At the N12-SX level, the (010) facet of GaZnAgSe3 (Cm, no. 8) (4.0 Å film) shows a theoretical minimum direct band gap of 2.851 eV.
According to TPSSh, InAlGa6Sb8 (Fmm2) (far pair) (remark: doubtful: it includes the strain energy of another functional's geometry) has a pair interaction energy E_int (negative values indicate attraction) of -0.001 eV.
According to r2SCAN, RuMnScSi2 (I-4m2, no. 119) has a magnetic moment per atom of 0.57 Bohr magnetons per atom.
According to r2SCAN+D3(BJ), a 2D slab of ordered GaSe0.75S0.25 (Pmc2_1, no. 26) (1 layer) has an energy of cleavage of 0.26 J/m2.
At the r2SCAN+SOC level, Ag substituting for Mo in TaNbMoCr (F-43m) (1 in 8) shows a density of states within about 0.4 eV of the Fermi energy of 0.852 states/eV per atom.
At the BLYP+U level, MnSeO4 (Cmcm, no. 63) shows a magnetic moment per atom of 0.83 Bohr magnetons per atom.
At the HSE06 level, the (11-20) surface of AlB3As4 (R3m) (3.5 Å film) (remark: doubtful: this k-mesh is coarse for a metal) shows an electron affinity (EA) of 3.81 eV.
At the HSE06+D3 level, GaAuS2 (Ibam, no. 72) shows a bulk modulus B0 of 25 GPa.